Simulation summary

[PBE+D3] CdHgTe2 (P3m1), Al_Hg, 1 of 9 replaced (remark: doubtful: it includes the strain energy of another functional's geometry): substitution energy = -0.36 eV
[DFT (PBEsol)] TaVO4 (Cmmm), neutral Ta vacancy, 24-atom cell, from the pure elements: defect formation enthalpy ΔH_f = 4.43 eV
[DFT (PBE)] SiO2 (silicon dioxide), (001) surface slab, thickness ~9 Å, Te replacing the outermost O atoms: ionisation energy = 5.65 eV
[r2SCAN+D3(BJ)] Sr (strontium) (Fm-3m), (001) face, film 18.0 angstroms in thickness (remark: doubtful: it includes the strain energy of another functional's geometry): surface energy = 0.40 J/m2
[DFT (PBE)] (110) SnSiGe2 surface (I-42d), 8.4 Å thick hydrogen-passivated film: ionisation energy = 4.59 eV
[r2SCAN meta-GGA] (0001) hcp elemental silver surface (P63/mmc), film 7.1 angstroms in thickness: mean NN distance = 2.888 angstrom, extent of the slab's atomic coordinates along the surface normal = 4.733 angstrom, minimum distance between any two atoms = 2.888 angstrom
[WC] (10-10) Ge3Si surface (P63mc), 13.6 Å thick hydrogen-passivated film: ionisation energy = 4.28 eV
[r2SCAN meta-GGA] (11-20) 3R-silver gallium oxide surface, film 6.0 angstroms in thickness: CBM depth below vacuum = 4.31 eV
[PET-OMAD-S (machine-learned potential)] (11-20) Sc2Y surface (R-3m), film 6.7 angstroms in thickness: surface energy = 1.14 J/m2
[DFT (PBEsol)] Si2CGe (Cm), As substituting for Ge (site 1 of 2), 25% As: DOS within ~0.4 eV of E_F = 0.151 states/eV per atom
[HSE06@PBE] MoSeTe (P-3m1), nanosheet, 2 layers thick: CBM depth below vacuum = 3.22 eV
[DFT-LDA] (11-20) EuGe2-type calcium disilicide surface (P-3m1), film 9.7 angstroms in thickness: DOS within ~0.2 eV of E_F = 0.273 states/eV per atom
[HSE06 hybrid DFT] (11-20) ScCu2InO4 surface (P-3m1), film 8.1 angstroms in thickness: ionisation energy = 4.88 eV
[PET-OMat-S (machine-learned potential)] In4PAs3 (Cm): enthalpy of formation = -0.23 eV per atom
[DFT (PBE)] Ni3Cu (C2/m): DOS within ~0.4 eV of E_F = 1.257 states/eV per atom, spin polarization ratio near the Fermi energy = -55.70 %, maximum site-projected spin moment = 0.613 μ_B
[PBE0@PBE] W3MoS4Se4 (P1), neutral Se_i, 24 atoms per supercell: computed widest band gap in the vicinity of the Fermi level = 1.378 eV, computed highest occupied to lowest unoccupied eigenvalue gap = 1.378 eV